Simulation summary

Task: estimate the PBEsol result for Al4Sb3Bi (No. 8).
Answer: formation enthalpy -0.05 eV/atom